Calculated properties

Ba3FeSbO7 (I4mm, No. 107) by r2SCAN+U => heat of formation -2.50 eV per atom
tungsten sulfoselenide (WSeS) (P-3m1, No. 164) by vdW-DF3-opt2 => heat of formation -0.72 eV per atom
sodium dititanate (Na2Ti2O5) (C2/m, No. 12) by DFT-r2SCAN => heat of formation -2.86 eV per atom [experiment: Na2Ti2O5 (phase not stated): formation enthalpy = -2539.7 kJ/mol, or -2.9247 eV/atom (298 K)]
CoSbS (Pbca) by r2SCAN+rVV10 => heat of formation -0.41 eV per atom
Na2Te2O7 (Imma, No. 74) by DFT-r2SCAN => heat of formation -1.41 eV per atom
Li2HgGeSe2S2 (C2, No. 5) by DFT-r2SCAN => heat of formation -0.81 eV per atom
Sc4SbTe4 (C2/m) by DFT-r2SCAN => heat of formation -1.37 eV per atom
caesium hexafluorobromate (CsBrF6) (R-3, No. 148) by DFT-r2SCAN => heat of formation -1.59 eV per atom
GeSb3Se6 (R3, No. 146) by optB86b-vdW => heat of formation -0.14 eV per atom
α-tin(II) diphosphate by r2SCANh => heat of formation -2.06 eV per atom
Fe2GeO5 (P-1) by r2SCAN+U => heat of formation -1.75 eV per atom
KNbS2 (P63/mmc, No. 194) by r2SCAN+rVV10 => heat of formation -1.42 eV per atom
Sr2FeTaO6 (P21/c, No. 14) by r2SCAN+U => heat of formation -3.02 eV per atom
MgPt3Ga2 (P63/mmc, No. 194) by DFT-r2SCAN => heat of formation -0.78 eV per atom
Mg5Te4S (Immm, No. 71) by r2SCANh => heat of formation -1.12 eV per atom
NaBa2Al2H11 (I4/mmm, No. 139) by DFT-r2SCAN => heat of formation -0.40 eV per atom
tribarium silicate (Ba3SiO5) (I4/mcm, No. 140) by DFT-HSE06 => heat of formation -2.97 eV per atom
Ti3MnB4 (Pm, No. 6), treated as non-magnetic by DFT-r2SCAN => heat of formation -0.77 eV per atom
Hf6Fe5Cu (Immm, No. 71) by DFT-r2SCAN => heat of formation -0.12 eV per atom
Ti2ZnGa (P4/mmm, No. 123) by DFT-r2SCAN => heat of formation -0.42 eV per atom
Cr6O11 (P-1, No. 2) by r2SCAN+U => heat of formation -2.15 eV per atom
Sr3AlSb3 (Cmce, No. 64) by DFT-r2SCAN => heat of formation -1.08 eV per atom
erniggliite (Tl2SnAs2S6) by r2SCAN+rVV10 => heat of formation -0.40 eV per atom
Fe13Ge3 (Pm-3m, No. 221) by DFT-r2SCAN => heat of formation -0.03 eV per atom